At the MS2 level, K3NaSe2O6 (P-3) shows an electron band mass of 1.34 m_0.
According to DFT (PBE), an atomically thin sheet of molybdenum(IV) sulfide has an electron band mass of 0.46 m_0.